Simulation summary

* Zr2Ru3Sb2 (space group R3m): r²SCAN ordinary refractive index 4.890, n (E ∥ c) 4.808
* Ca6N2Se3 (space group R-3c), temperature: 300 K: r²SCAN κL 2.7 W m-1 K-1, kL (no isotope scattering) 2.7 W m-1 K-1, polycrystalline lattice thermal conductivity (100 nm grain size) 2.1 W m-1 K-1, lattice component of thermal diffusivity 1.5 mm²/s, volumetric specific heat at constant volume 1.72 MJ/(m³ K), anharmonic phonon line width in % of frequency (heat-capacity-weighted average) 2.7
* Mn2GeTe2F2 (space group P-4m2): HSE06 high-frequency relative permittivity 10.3, n 3.21, double refraction 0.617, optical reflectivity at photon energies below Eg 0.275, αe 25.6 Å³ per formula unit
* TeO2 (space group P-1), electrons: r²SCAN+SOC Seebeck coefficient (1e+18 cm⁻³ doping, 900 K) -728 μV/K, Seebeck coefficient (1e+19 cm⁻³ doping, 900 K) -530 μV/K, Seebeck coefficient (1e+20 cm⁻³ doping, 900 K) -334 μV/K, Seebeck coefficient (1e+21 cm⁻³ doping, 900 K) -150 μV/K
* YZnSbO (space group P4/nmm), temperature: 600 K: r²SCAN median MFP of heat-carrying phonons 2.4 nm, median speed of heat-carrying phonons 2.4 km/s, median lifetime of the phonons responsible for heat conduction 1.2 ps
* LiMg2ReN4 (space group Pmn21), temperature: 300 K: r²SCAN median MFP of heat-carrying phonons 68 nm, median speed of heat-carrying phonons 3.1 km/s, median lifetime of the phonons responsible for heat conduction 22 ps
* Ba3Te2Se (space group P-3m1), temperature: 300 K: r²SCAN+rVV10 a-axis lattice thermal conductivity 4.9 W m-1 K-1, lattice thermal conductivity κl in the b direction 4.9 W m-1 K-1, c-axis lattice thermal conductivity 5.6 W m-1 K-1
* MgHg2Cd2Se5 (space group I-4m2): r²SCAN+rVV10 and r²SCAN average high-frequency dielectric constant ε∞ 7.87